Computed values

Compound; Symmetry; Case; Functional; Result
rhombohedral ZnInGaO4; R3m; Pt dopant on a Zn site; DD-RSH-CAM; "zero phonon line (electron capture at charge +2) 2.31 eV; relaxation energy (electron capture at charge +2) 1.18 eV; mean phonon energy (electron capture at charge +2) 65 meV; lower bound on the Huang Rhys factor (electron capture at charge +2) 18.0; classical barrier to nonradiative capture (electron capture at charge +2) 0.27 eV; emission peak if radiative (electron capture at charge +2) 1.13 eV"
h-BN; -; Au dopant on a B site; r2SCAN+rVV10 with HSE06 band edges; "zero phonon line (hole capture at charge -1) 3.02 eV; relaxation energy (hole capture at charge -1) 0.37 eV; mean phonon energy (hole capture at charge -1) 121 meV; lower bound on the Huang Rhys factor (hole capture at charge -1) 3.1; classical barrier to nonradiative capture (hole capture at charge -1) 4.68 eV; emission width at 300 K (hole capture at charge -1) 0.51 eV"